According to r2SCAN meta-GGA, a free-standing 1.11 nm thick (001) film of NiSi (space group Pnma) (16 atomic layers, both faces Si-terminated and cut 0.59 Å above the next Ni layer, with 5.9 H atoms/nm² adsorbed in an ordered layer on the top face) has a height of H above the film's highest atom of 1.43 Å and a shortest distance from adsorbed H to Si of 1.50 Å.